First-principles data

* a-InGaZnO4, In atom (bonded to 5 O at 2.11 to 2.21 Å), defect-free, quenched sample 2: LAK on r²SCAN geometries (remark: such values missed their lab check, which had only other elements; a learned potential made the glass) indium-115 quadrupolar coupling C_Q 261 MHz